Simulation summary

Calculations on Al7P3As2Sb2 (space group R3m) (-4.5% biaxial strain in the (0001) plane, other dimensions held) with GFN1-xTB (tight binding) yield an energy relative to the unstrained cell of 52.51 meV/atom and a mean in-plane stress, positive in tension of -9.340 GPa.
With DFT (PBE), we obtain for Al2CTe (space group R3m, No. 160) ([1-100] axis strained uniaxially by -3%) an energy relative to the unstrained cell of 8.607 meV/atom and a uniaxial stress, positive in tension of -4.346 GPa.
Calculations on ordered Cd0.5Zn0.5S0.5Se0.5 (space group P3m1, No. 156) ([0001] axis strained uniaxially by +3.6%) with DFT-LDA yield an energy relative to the unstrained cell of 8.905 meV/atom and a uniaxial stress, positive in tension of 3.576 GPa.
Calculations on SiGe (space group P-3m1) (+2.4% biaxial strain in the (0001) plane, other dimensions held) with GFN1-xTB (tight binding) yield an energy relative to the unstrained cell of 14.20 meV/atom and a mean in-plane stress, positive in tension of 3.807 GPa.
With PET-OMAD-S (machine-learned potential), we obtain for hcp Ag (space group P63/mmc) (+0.5% uniaxial strain along [0001]) an energy relative to the unstrained cell of 0.192 meV/atom and a uniaxial stress, positive in tension of 0.773 GPa.
Calculations on ordered Zr0.5Ti0.5S2 (space group I-4m2, No. 119) (+1% (110) biaxial strain) with PET-OMat-S (machine-learned potential) yield an energy relative to the unstrained cell of 0.835 meV/atom and a mean in-plane stress, positive in tension of 0.597 GPa.
Calculations on half-Heusler TiPtGe (space group F-43m) (+0.5% biaxial strain in the (111) plane) with DFT-LDA (remark: doubtful: it includes the strain energy of another functional's geometry) yield an energy relative to the unstrained cell of 3.245 meV/atom.
Calculations on Li2CaGeO4 (space group I-42m, No. 121) (ε_biax = -1.5% in the (001) plane, all other strains zero) with PW91 yield an energy relative to the unstrained cell of 4.618 meV/atom and a mean in-plane stress, positive in tension of -4.101 GPa.
With PET-OMat-S (machine-learned potential), we obtain for Co6Pd (space group C2/m, No. 12) (-2.4% (001) biaxial strain) an energy relative to the unstrained cell of 11.51 meV/atom and a mean in-plane stress, positive in tension of -6.835 GPa.
Calculations on CuAu-ordered GaAs0.5Sb0.5 ([001] axis strained uniaxially by +1.5%) with DFT-LDA yield an energy relative to the unstrained cell of 1.204 meV/atom and a uniaxial stress, positive in tension of 1.080 GPa.
Calculations on Ba2STe (space group R-3m) (+1.5% biaxial strain in the (0001) plane) with PBEsol+D3 yield an energy relative to the unstrained cell of 2.644 meV/atom and a mean in-plane stress, positive in tension of 0.813 GPa.
Calculations on ordered MoS1.25Se0.75 (space group Pm, No. 6) (+0.8% (001) biaxial strain) with PET-MAD-S 1.6+D3(BJ) (machine-learned potential) yield an energy relative to the unstrained cell of 1.806 meV/atom and a mean in-plane stress, positive in tension of 1.871 GPa.
Calculations on Zn2PCl (space group P3m1, No. 156) (-1.2% (0001) biaxial strain) with DFT-LDA yield an energy relative to the unstrained cell of 3.293 meV/atom and a mean in-plane stress, positive in tension of -1.991 GPa.
Calculations on Ag2CuAl (space group P3m1, No. 156) (uniaxial [11-20] strain of +1.6%, laterally clamped) with EAM (force field) yield an energy relative to the unstrained cell of 1.966 meV/atom and a uniaxial stress, positive in tension of 2.397 GPa.
With DFT (PBEsol), we obtain for CdHgZn2Te4 (space group R3m) (+1.5% biaxial strain in the (0001) plane) an energy relative to the unstrained cell of 3.296 meV/atom and a mean in-plane stress, positive in tension of 1.180 GPa.
Calculations on HfWMo2N4 (space group P2/m, No. 10) (+1.5% (100) biaxial strain) with SevenNet-l3i5 (machine-learned potential) yield an energy relative to the unstrained cell of 7.938 meV/atom and a mean in-plane stress, positive in tension of 8.017 GPa.
Calculations on GeSiCSn (space group Cm, No. 8) (-3% (001) biaxial strain) with PET-MAD-S 1.6 (machine-learned potential) yield an energy relative to the unstrained cell of 18.53 meV/atom and a mean in-plane stress, positive in tension of -5.585 GPa.
With PBE+D3, we obtain for BiSb7Te12 (space group R3m, No. 160) (+2% (0001) biaxial strain) an energy relative to the unstrained cell of 5.680 meV/atom and a mean in-plane stress, positive in tension of 1.356 GPa.
Calculations on Cs2Zn3ZrF12 (space group R-3m) (+3.6% biaxial strain in the (0001) plane, other dimensions held) with r2SCAN meta-GGA yield an energy relative to the unstrained cell of 14.38 meV/atom.
Calculations on Ga5As3Sb2 (space group R3m) (+0.5% biaxial strain in the (0001) plane) with DFT (PBE) yield an energy relative to the unstrained cell of 0.401 meV/atom and a mean in-plane stress, positive in tension of 0.575 GPa.
Calculations on IrCo (space group P6_3/mmc, No. 194) (ε_biax = +3.6% in the (0001) plane, all other strains zero) with PET-OMat-S (machine-learned potential) (remark: not the ground state) yield an energy relative to the unstrained cell of 55.72 meV/atom and a mean in-plane stress, positive in tension of 17.82 GPa.
With DFT (PBE), we obtain for an isolated sheet of ZrPtS4 (uniaxial strain of +2% in the sheet plane, transverse to the shortest primitive vector, no Poisson relaxation) an energy relative to the unstrained cell of 1.910 meV/atom and a uniaxial stress, positive in tension of 0.930 N/m.
Calculations on FeCoC2O6 (space group R-3, No. 148) (-1.6% (0001) biaxial strain) with SevenNet-l3i5 (machine-learned potential) yield an energy relative to the unstrained cell of 3.617 meV/atom and a mean in-plane stress, positive in tension of -3.682 GPa.
With DFT (PBE), we obtain for Li2ZnOSe (space group P4/mmm, No. 123) ([100] axis strained uniaxially by +1.2%) an energy relative to the unstrained cell of 0.501 meV/atom and a uniaxial stress, positive in tension of 1.149 GPa.